Calculated properties

- tin selenide (No. 194): DFT-PBE density of states within about 0.2 eV of the Fermi level 0.201 states/eV per atom, mean Fermi velocity 6.320 10⁵ m/s
- TaMoO4 (P21/c): LAK (remark: doubtful: it includes the strain energy of another functional's geometry) formation energy -2.5 eV per atom
- FeCo3 (P4/mmm), +2% biaxial strain in the (001) plane, other dimensions held: DFT-PBEsol mean distance to the nearest neighbour 2.472 Å, shortest distance from Co to its first shell of neighbours 2.460 Å, longest distance from Co to its first shell of neighbours 2.533 Å
- Hf2S6Zr (No. 12), -4.5% biaxial (001) strain at constant perpendicular cell length: PBE+D3(BJ) (remark: without LO-TO splitting) highest zone-center phonon frequency 355 cm⁻¹
- Cu2Ni (No. 139), (001)-plane biaxial strain: +1.6%: rev-vdW-DF2 (remark: doubtful) density of states within about 0.2 eV of the Fermi level 0.649 states/eV per atom
- monoclinic tantalum ditelluride (No. 12), under uniaxial strain of -3% in the [100] direction: PBE+D3(BJ) density of states within about 0.2 eV of the Fermi level 0.356 states/eV per atom, energy relative to the unstrained cell 4.950 meV/atom, uniaxial stress, positive in tension -2.179 GPa
- lithium zinc antimonide (No. 129), (100)-plane biaxial strain: +1.5%: DFT (r2SCAN) (remark: doubtful) density of states within about 0.2 eV of the Fermi level 0.046 states/eV per atom
- ordered Ga0.5Al0.5As (No. 115), (001)-plane biaxial strain: -3%: DFT-PBEsol (remark: doubtful) mean electronic relative permittivity 11.45
- TaSnS4, sheet: RPBE computed band gap 0.0 eV
- PbS2Se2W (No. 10): rev-vdW-DF2 formation energy -0.4 eV per atom
- magnesium antimonide (No. 164), (11-20)-plane biaxial strain: +1%: DFT-PBEsol lowest optical phonon at the zone centre (negative if imaginary) 73.86 cm⁻¹
- Ge2Cd2SeTe3 (Pmmm): DFT-PBEsol volume 25 Å³ per atom
- BC2N (No. 17): GW (G0W0 from PBEsol) computed smallest direct gap 3.527 eV
- S4Se2Sn3 (No. 164), P-3m1 ordering, 33% unlike pairs: DFT (LDA) (remark: doubtful: it includes the strain energy of another functional's geometry) formation energy -0.5 eV per atom
- hexagonal yttrium orthoaluminate: DFT-PBEsol energy relative to the Pm-3m structure -21.47 meV/atom
- O6PbSrTi2 (No. 123), (001)-plane biaxial strain: -3%: r2SCAN+rVV10 (remark: doubtful) mean electron effective mass 0.65 electron masses